Computed values

With r²SCAN+rVV10, we obtain for tetrakis(ethylmethylamido)hafnium adsorbed on clean c-TaN(100), distorted (1.54 nm² supercell) (remark: a structure isn't fully relaxed; the ideal slab's distortion is peculiar to this cell) an adsorption-induced change in cell dipole moment, positive with the positive end outward of 0.81 e Å, an adsorbate-induced work function shift of -1.01 eV, a zero-point vibrational energy correction to E_ads of 0.13 eV and an entropy change on adsorption (harmonic approximation, 250 °C, 1 bar) of -312 J/(mol K).

With ωB97M-V//r²SCAN+rVV10, we obtain for the reaction O-H* + Ru(EtCp)2 → O-Ru(EtCp)* + EtCpH (Ru(EtCp)2 = bis(ethylcyclopentadienyl)ruthenium) at a full inhibitor layer of (dimethylamino)trimethylsilane (bound by SiMe3(NMe2) + H* → SiC3H9* + C2H7N; 3.1 per nm²) on m-HfO2(-111) with surface hydroxyls present as bridging OH (2.3 nm⁻²) and terminal OH (2.3 nm⁻²) (1.31 nm² supercell) (remark: not checked against measurements; from a constrained structure, not a true saddle) a transition-state energy referenced to the reactants at infinite separation of 5.81 eV and a ΔETS = ETS(with inhibitor) − ETS(without inhibitor), best site on each surface of 4.53 eV.

With r²SCAN+rVV10, we obtain for the reaction HfCl4 → HfCl3* + Cl* at a full inhibitor layer of acetone (bound by acetone → C3H5O* + ½ H2; 4.4 per nm²), less one molecule per cell, on pristine Ru(0001) (1.57 nm² supercell) (remark: not checked against measurements; the inhibitors move aside, over an unknown barrier) an energy of the adsorbed products relative to the separated reactants of -1.92 eV.

With optB88-vdW//r²SCAN+rVV10, we obtain for the reaction RuCpEt(CO)2 → Ru(C5H5)Et(CO)* + CO* (RuCpEt(CO)2 = dicarbonyl(cyclopentadienyl)(ethyl)ruthenium) at a full inhibitor layer of bis(dimethylamino)dimethylsilane (bound by SiMe2(NMe2)2 → SiC4H12N* + C2H6N*; 1.1 per nm²), less one molecule per cell, on TiN (100), bare (1.78 nm² supercell) (remark: not checked against measurements; other bonds change too) an energy of the adsorbed products relative to the separated reactants of -1.06 eV.

Calculations on the reaction RuCp2 → C10H9Ru* + H* (by C-H scission, with the H going to the surface's O; RuCp2 = bis(cyclopentadienyl)ruthenium) on W(110) with a (2×1) array of threefold-coordinated O adatoms at a coverage of 0.5 ML (1.13 nm² supercell) with r²SCAN+rVV10 yield a transition-state Bader charge of the reacting W atom of 0.35 e, a transition-state Bader charge of the reacting O atom of -1.17 e, a transition-state Bader charge of the reacting C atom of -0.37 e and a transition-state Bader charge of the reacting H atom of 0.16 e.

With transition-state theory on ωB97M-V//r²SCAN+rVV10, we obtain for tricarbonyl(trimethylenemethane)ruthenium adsorbed on a full inhibitor layer of 1,2-ethanedithiol (bound by ethanedithiol + NH2* → C2H5S2* + NH3; 3.4 per nm²) on NH2/NH-terminated amorphous Si3N4 (4.3 NH2/nm², 4.3 NH/nm²) (1.16 nm² supercell) (remark: not checked against measurements; one patch of a glass that a learned potential made; the reference layer relaxed to a lower form; the slab has a lower form; with estimated vibrations) a log10(k_des/s⁻¹) for molecular desorption at 150 °C of 11.6 and a log10(k_des/s⁻¹) for molecular desorption at 250 °C of 12.8.

With transition-state theory on optB88-vdW//r²SCAN+rVV10, we obtain for MoO2Cl2 adsorbed on NiSi(010) (bare, space group Pnma, shortest axis b) (surface cell area 1.13 nm², p = 10 Pa) (remark: not checked against measurements; a structure isn't fully relaxed; includes a rearrangement of the surface; the adsorbed molecule has a nearly broken bond; the slab has a lower form) a log10 of the equilibrium fractional coverage of the molecular (non-dissociated) precursor state at 250 °C, ignoring its reactions of 0.0.

With transition-state theory on optB88-vdW//r²SCAN+rVV10, we obtain for the reaction Ru(tmm)(CO)3 → Ru(tmm)(CO)2* + CO (Ru(tmm)(CO)3 = tricarbonyl(trimethylenemethane)ruthenium) at a full inhibitor layer of butylphosphonic acid (bound by BuPO3H2 + OH* → PC4H10O3* + H2O; 3.4 per nm²) on amorphous MoO3 with 4.1 OH/nm² (model of the native oxide on Mo) (surface cell area 1.46 nm², p = 10 Pa) (remark: not checked against measurements; a structure isn't fully relaxed; from a constrained structure, not a true saddle; one patch of a glass that a learned potential made; with estimated vibrations) a log10(r_net / s⁻¹) per site at 150 °C, competing reactions neglected of -18.5, a log10(r_net / s⁻¹) per site at 250 °C, competing reactions neglected of -14.9 and a log10(r_net / s⁻¹) per site at 350 °C, competing reactions neglected of -12.4.

With r²SCAN+rVV10, we obtain for the reaction N-H* + MoOCl4 → N-MoOCl3* + HCl on NH2/H-terminated Si(100)-(2×1) (one of each per dimer, all NH2 on the same side of the dimer row) (1.18 nm² supercell) (remark: not checked against measurements; the adsorbed by-product has given its proton to another atom) an energy of the adsorbed products relative to the separated reactants of -1.56 eV and a reaction energy for desorption of the gaseous product of 1.21 eV.

Calculations on the reaction Ru(tmm)(CO)3 → Ru(tmm)(CO)2* + CO (Ru(tmm)(CO)3 = tricarbonyl(trimethylenemethane)ruthenium) at a full inhibitor layer of (dimethylamino)trimethylsilane (bound by SiMe3(NMe2) + H* → SiC3H9* + C2H7N; 3.3 per nm²), less one molecule per cell, on OH/H-terminated Si0.5Ge0.5(100) (Si-OH and Ge-H on every dimer, alternating from side to side along the row) (1.22 nm² supercell) with r²SCAN+rVV10 (remark: not checked against measurements; a spectator ligand has slipped on or left its metal; from a constrained structure, not a true saddle; one random arrangement of the alloy; the constraint may raise the top; the true top may be higher) yield a transition-state energy referenced to the reactants at infinite separation of 1.50 eV, an activation barrier relative to the adsorbed state of 2.07 eV and a ΔETS = ETS(with inhibitor) − ETS(without inhibitor), best site on each surface of 0.44 eV.

With transition-state theory on optB88-vdW//r²SCAN+rVV10, we obtain for the reaction O-H* + MoO2(acac)2 → O-MoO2(acac)* + Hacac (MoO2(acac)2 = bis(acetylacetonato)dioxomolybdenum) at a full inhibitor layer of bis(dimethylamino)dimethylsilane (bound by SiMe2(NMe2)2 + H* → SiC4H12N* + C2H7N; 1.8 per nm²) on amorphous Al2O3 with 7.2 OH per nm² (1.11 nm² cell, gas at 10 Pa) (remark: not checked against measurements; a higher saddle may lie on the way; an unconfirmed saddle; one patch of a glass that a learned potential made; the slab has a lower form; with estimated vibrations) a log10 kr (reverse reaction, kr in s⁻¹) at 250 °C of -1.4 and a log10 of the reactive sticking probability at 250 °C of -7.3.

With transition-state theory on r²SCAN+rVV10, we obtain for the reaction O-H* + Hf(NMe2)4 → O-Hf(NMe2)3* + HNMe2 (Hf(NMe2)4 = tetrakis(dimethylamido)hafnium) at a full inhibitor layer of (dimethylamino)dimethyl(octyl)silane (bound by SiMe2(nOct)(NMe2) + H* → SiC10H23* + C2H7N; 2.8 per nm²) on amorphous SiO2 surface bearing 4.1 OH groups per nm² (surface cell area 1.45 nm², p = 10 Pa) (remark: not checked against measurements; a higher saddle may lie on the way; an unconfirmed saddle; one patch of a glass that a learned potential made; the slab has a lower form; with estimated vibrations) an Ea(from adsorbed state, 250 °C) in the Arrhenius rate law of 2.76 eV, a log10(ν / s⁻¹) of the reaction out of the adsorbed state at 250 °C of 9.9, a log10 of the first-order rate constant for reaction of the adsorbed species, in s⁻¹, at 250 °C of -16.6 and a log10 of the reactive sticking probability at 250 °C of -27.0.